DFT results

amorphous multicomponent oxide with In, Ga and Zn cations in a mole ratio of 1:4:1, O atom (bonded to 1 In and 2 Ga; to 1 In, 2 Ga and 1 Zn without the defect; 2.90 Å from the defect) at an O vacancy holding two H (charge 0; as two H on metals; the missing O was bonded to 2 Ga and 1 Zn; nearest metals Ga at 1.8 Å, Ga at 2.4 Å, Zn at 2.6 Å, Ga at 3.0 Å and Ga at 3.6 Å); HSE06 on r2SCAN geometries (remark: such values missed their lab check; a learned potential made the glass; includes a lasting rearrangement of the glass); C_Q(¹⁷O) -4.52 MHz
TiSi (space group Pnma), free-standing 1.02 nm diameter [100] nanowire, 36 atoms per repeat, as Ti18Si18; RPBE on rescaled r2SCAN geometries (remark: functionals differ widely on its moments); max. site magnetic moment 0.13 μB; minimum local magnetic moment (negative if antiparallel to the largest) 0.00 μB; sum of local magnetic moments per 36-atom cell 0.52 μB
TiAl (space group P4/mmm), isolated [100] nanowire with a diameter of 1.28 nm, made, indices of the four-atom cell, 32 atoms per repeat, as Al16Ti16; RPBE on rescaled r2SCAN geometries (remark: not checked against measurements); excess energy with respect to bulk at 0 K 0.615 eV per atom; excess energy normalized by the nominal surface area at 0 K 1.92 J/m²
4H-SiC(0001), with one H on each top Si atom, etch step (*C)3Si• + PF5(g) → (*C)3SiF + PF4(g) (the dangling bond taking F from PF5), 0.98 nm² cell; rev-vdW-DF2//r2SCAN+rVV10 (remark: not checked against measurements; on the hexagonally stacked one of this polytype's two terraces); adsorption energy ΔE_ads of the unreacted species (more negative = more strongly bound) -0.20 eV; reaction energy from separated reactants to separated products -1.13 eV; relative energy of the adsorbed product state (separated reactants = 0) -1.36 eV; desorption energy of the gas-phase product 0.23 eV
amorphous Si3N4 with 4.3 F and 4.3 NH per nm², etch step (*N)SiF3 + HF(g) + HF(g) → *NH + HF(g) + SiF4(g) (HF breaking the last Si-N back bond, with a second HF as the proton's relay; once the site has reacted with 2 HF), at the Si that starts bonded to F at 1.57, F at 1.57, F at 1.58 and N at 1.68 Å, whose 1.68 Å bond breaks, 1.16 nm² cell; rev-vdW-DF2//r2SCAN+rVV10 (remark: r2SCAN+rVV10 missed its lab check on barriers; a higher saddle may lie on the way; a proton is already shared or passed in the adsorbed state; its edge-sharing tetrahedra may be unusually reactive; one patch of a glass that a learned potential made; one site of one small amorphous model; the reference surface relaxed to a lower form; the surface is metastable, as it has a lower form); energy barrier from the adsorbed reactants to the transition state 1.43 eV
an extra Au atom in amorphous Ru80P20, relaxed from the largest voids, mean over sites; PBEsol on r2SCAN geometries (remark: not checked against measurements; a learned potential made the glass); solution energy referenced to bulk Au 1.65 eV
amorphous ternary oxide containing indium and gallium in a mole ratio of 1 to 5, Ga atom (bonded to 4 O at 1.83 to 1.89 Å), defect-free, quenched sample 7; r²SCAN (remark: such values missed their lab check; a learned potential made the glass); ⁷¹Ga quadrupolar coupling constant C_Q -14.8 MHz; η_Q 0.51
amorphous Ga2O3, Ga atom (neighbours O at 1.91, 1.91, 1.92 and 1.99 Å; H at 1.64 Å; nearest metal Ga at 2.75 Å; 1.64 Å from the defect) at an O vacancy with one H 2.6 Å away (charge -1; as H on metal; the missing O was bonded to 4 Ga; the metals nearest to the vacant site are Ga at 1.5 Å, Ga at 1.8 Å, Ga at 2.3 Å, Ga at 2.3 Å and Ga at 3.3 Å); r²SCAN (remark: such values missed their lab check; a learned potential made the glass; metals trap two of the electrons); ⁷¹Ga quadrupolar coupling constant C_Q 11.3 MHz; η_Q 0.50
dissociation of adsorbed Al(CH3)3 into adsorbed Al(CH3)2 and CH3 on the Al-terminated Al3Ta(110) surface precovered with 17.2 aluminum atoms per nm², 1.4 nm² cell; rev-vdW-DF2 (remark: the surface itself rearranges); breaking Al-C bond distance at the TS 3.03 Å; ν‡ (magnitude of the imaginary frequency, fixed slab) 46 cm^-1; q_Bader(ads) at the TS -0.29 e; zero-point energy correction to the forward activation energy 0.00 eV
rutile GeO2, Ge vacancy next to Sb incorporated on the Ge sublattice, charge -3, atom: O with 2 Ge at 1.75 to 1.76 Å, 2.0 Å from the defect; r²SCAN; ground-state Bader charge of O -1.27 e; shift in the QTAIM atomic charge of O from its value in the defect-free crystal 0.02 e
adsorbed C2H4 on rutile SnO2(110) after fluorination to 4.7 terminal plus 4.7 bridging F per nm², coverage 0.78 per nm², intact; r2SCAN+rVV10; shortest nonbonded C···Sn distance between adsorbate C and surface Sn 3.66 Å; maximum adsorption-induced C–C bond length change 0.013 Å; largest change in d(C–H) from the free to the adsorbed molecule 0.001 Å
adsorbate-free TiN(100), ordered monolayer of the sulfonic acid C18H38O3S (R-SO3H → RSO3* + ½ H2, R = octadecyl), 4.48 molecules per nm², 2 per cell; rev-vdW-DF2 (remark: this kind of calculation missed its lab check; such tilts were far too large); tail tilt ⟨θ⟩ from the surface normal 40 °
K single atom + V_S(top) + V_S(bottom), same column, in free-standing 1H-TaS2 monolayer, where it lands; rev-vdW-DF2; shortest K-S distance 3.46 Å
GaN(10-10) terminated by one NH2 per top Ga and one H per top N, loaded with 6.1 HF/nm², removal of one surface atom as GaF3(g), 0.99 nm² cell; r2SCAN+rVV10 (remark: not checked against measurements; an upper bound); E_removal (easiest site found, any ligands from the surface) 4.88 eV
ZnS (space group P63mc), wurtzite structure, in tension along [0001], other stresses relaxed; r²SCAN; true stress at 13.3% tensile strain 12.9 GPa; true stress at 15% tensile strain 12.6 GPa
TaN (space group P-62m), Al solute, rich limits set by the pure elements or spontaneous vacancies, ignoring other compounds; PBEsol on r2SCAN geometries (remark: not checked against measurements; may not be converged with the cell's size; this route is in doubt); equilibrium activation energy for diffusion by the interstitial mechanism, relative to its most stable site (Ta-rich limit) 8.37 eV; equilibrium activation energy for diffusion by the interstitial mechanism, relative to its most stable site (N-rich limit) 11.06 eV
NH3-aided aqueous reaction of water with the WO3 model cluster WO2(OH)-OWO2OH that breaks the W–O bond, 3 further explicit waters, etchant at 1 mol/L, hydrolysis; ωB97M-V/SMD//B3LYP-D4 (remark: this method missed its lab check; the vibrations don't confirm a saddle; the metal has fewer neighbors than in many solids, so may react far more easily than its film; the metal may hold too few waters; ωB97M-V's barriers on metals are below measured ones; forms with a further bridge, which can be much lower, were left out); gas-phase electronic component of the free-energy barrier at 25 °C 97.2 kJ mol⁻¹; continuum solvation contribution to ΔG‡ at 25 °C -50.1 kJ mol⁻¹; ΔZPE‡ at 25 °C -4.3 kJ mol⁻¹; ΔH_therm contribution to ΔG‡(25 °C) -1.7 kJ mol⁻¹; entropy correction (-TΔS) to the Gibbs activation energy at 25 °C 3.1 kJ mol⁻¹
the aqueous cleavage of the Si-Si bond of SiH(SiH3)F-SiH3 (a cluster model of silicon) by acid hydrolysis with H3O⁺, 3 further explicit waters, etchant at 1 mol/L, an alternative to the lowest path found, direct path with no adduct; PBE0-D3(BJ)/SMD//B3LYP-D4 (remark: this method missed its lab check; probably too high, as the hydronium must stay beside the bond); Gibbs energy of activation at 25 °C taken as the largest increase from the reactants or any preceding minimum 159.6 kJ mol⁻¹
clean Al(111) surface, band of the skeletal bend at N bonded to Al and two C (mixed with the motion of the slab's own bonds; Al-N stretch of N bonded to Al and two C; one mode per cell) at the reacting site after the step Hf(NMe2)4 → Hf(NMe2)3* + NMe2*, 1.1 nm² cell; r2SCAN+rVV10 (remark: such values missed their lab check in r2SCAN+rVV10; the product may have lower forms); band position (harmonic approximation) 374 cm^-1; harmonic frequency of the deuterated isotopologue (D replacing H) 324 cm^-1
H3PO4-induced splitting of ScCl2(H2O)-NHSc(OH)2(H2O) (ScN model cluster) at its Sc–N bond under aqueous conditions, 3 further explicit waters, etchant at 1 mol/L, a path on which the metal first binds the new group; ωB97M-V/C-PCM//B3LYP-D4 (remark: this method missed its lab check; rough, as its top isn't a saddle; the metal has fewer neighbors than in many solids, so may react far more easily than its film; the metal may hold too few waters; ωB97M-V's barriers on metals are below measured ones; forms with a further bridge, which can be much lower, were left out); activation free energy at 25 °C (largest rise from the reactants or any earlier minimum, on or off the pathway) 75.3 kJ mol⁻¹; log₁₀(k_TST/s⁻¹) per bond (25 °C, [etchant] = 1 M) -0.4
Nb(110) surface carrying 13.0 adsorbed nitrogen atoms per nm², with no termination before adsorption, 0.92 nm² cell; r2SCAN+rVV10 (remark: a rebuilt layer, which a real surface needn't reach); N_broken (back bonds, per cell) 4
atomic H adsorbed on Al/Ni-terminated NiAl(110) precovered with 1.2 iPr-amd per nm², 1.64 nm² cell, iPr-amd: N,N'-diisopropylacetamidinate; rev-vdW-DF2; q_Bader(ads) -0.42 e; ΔWF on adsorption -0.02 eV; highest harmonic vibrational frequency of the adsorbate 1089 cm^-1
fluorinated (111) surface of cubic bixbyite In2O3, 3.4 F atoms/nm², ligand transfer F* + SiBr4 → Br* + SiFBr3, which hands Br to a top In atom (originally bonded to 3 O and 3 F), 1.78 nm² cell; rev-vdW-DF2//r2SCAN+rVV10 (remark: not checked against measurements); reaction energy from the separated reactants to the separated products -1.02 eV; reaction energy with products still adsorbed, relative to the separated reactants -1.44 eV; product desorption energy 0.42 eV
the reaction Ni(iPr-dad)2* → Ni(CH3CH(CH3)NCHCHNC(CH3)CH3)(iPr-dad)* + H* on Ni/Si-terminated NiSi(111) precovered with 3.9 CH3 per nm², 1.54 nm² cell, iPr-dad: 1,4-diisopropyl-1,4-diazabutadiene; harmonic transition-state theory on rev-vdW-DF2 (remark: this method missed its lab check on clean surfaces' barriers; any barrier to entering the layer is left out; may be too fast, as any rise to the separated fragments isn't counted); common logarithm of the reaction probability per surface collision from the gas phase at 300 °C, layer blocking not included -4.7
reaction HfCp2Cl2* + SiH3* → HfCp2Cl* + SiH3Cl* on Si-terminated HfSi(210) (axes b < c < a); optB88-vdW//rev-vdW-DF2 (remark: the same calculation in rev-vdW-DF2 missed its lab check; only an estimate, as no saddle converged); activation energy relative to the separately adsorbed reactants 1.21 eV
interstitial O in amorphous InGaZnO4 of low density (5.53 g/cm³), at a site where it rests at charge 0 as a peroxide ion, with O bonded to Zn at 1.96 Å, In at 2.13 Å, and O bonded to In at 2.18 Å, In at 2.24 Å, In at 2.33 Å; HSE06 (remark: a learned potential made the glass; not checked against measurements, and a related check on crystals missed; a single hole may be bound too weakly; one site in one model; includes a lasting rearrangement of the glass); (0/-) level's depth below the conduction band minimum 0.46 eV; (0/-) level relative to the valence band maximum 2.10 eV
Ta (space group Im-3m), substitutional Sc; PBEsol on r2SCAN geometries (remark: not checked against measurements); solution energy of Sc relative to bulk Sc 0.88 eV
unsupported (001) nanosheet comprising 6 cationic layers of orthorhombic Pca21-Hf0.5Zr0.5O2, polar axis c, Hf and Zr in alternate planes, with 1 × (O replaced by 2 Cl) on each face per 26 Å² cell, faces named by its polarization as cut; r2SCAN+rVV10 (remark: not checked against measurements; the film left that phase as it relaxed, and what it became depends on the search); mean bond length of Cl bound to 1 cation (at the polarization's negative face) 2.39 Å; mean Bader charge of Cl bound to 1 cation (at the polarization's negative face) -0.62 e
amorphous multicomponent oxide with In, Ga and Zn cations in a mole ratio of 2:1:3, Ga atom (bonded to 4 O at 1.86 to 1.88 Å), defect-free, quenched sample 6; r²SCAN (remark: such values missed their lab check; a learned potential made the glass); ⁷¹Ga quadrupolar coupling constant C_Q 10.0 MHz; η_Q 0.75
ZnO, Br incorporated on the O sublattice, charge +1, no free-carrier scattering, 1e20 defects/cm³; r2SCAN + T-matrix and Boltzmann transport (remark: this method missed its lab check on dopants that give free carriers; the defect's scattering is probably a little low; the longest shear waves are probably too slow); average defect scattering rate of 0.5 THz phonons from the force-constant difference alone 0.011 ns⁻¹; average defect scattering rate of 1 THz phonons from the force-constant difference alone 0.22 ns⁻¹
a single V adatom on Ti(0001); transition-state theory on PBEsol (remark: the same calculation in r2SCAN+rVV10 missed its lab check on barriers; the program warned about an electronic state; only a scale, as the barrier is under 3 kT); hopping rate per path in the easiest direction at 25 °C 1.9e+11 s⁻¹; hopping rate per path in the easiest direction at 100 °C 3.1e+11 s⁻¹; hopping rate per path in the easiest direction at 250 °C 5.3e+11 s⁻¹; hopping rate per path in the easiest direction at 400 °C 7.2e+11 s⁻¹
the reaction Hf(CH3O)(MeCp)2(CH3)* → Hf(MeCp)2(CH3)* + CH3O* on Hf/N-terminated HfN(100); harmonic transition-state theory on RPBE//rev-vdW-DF2; log10 of the reverse rate constant in s⁻¹ at 300 °C, per site at unit coverages 2.8; log10 of the reactive uptake coefficient per gas-surface collision at T = 300 °C -20.3